Calculated properties

crystal, theory, most stable charge with Fermi level in mid gap [e], highest stable charge [e], lowest stable charge [e]
cross-layer C_SeV_Se complex in suspended monolayer 2H-MoSe2, HSE06, 0.00, 0.00, -1
intralayer Mn interstitial in free-standing monolayer 2H-MoTe2, dielectric-dependent range-separated hybrid r²SCAN, 0.00, 1, -1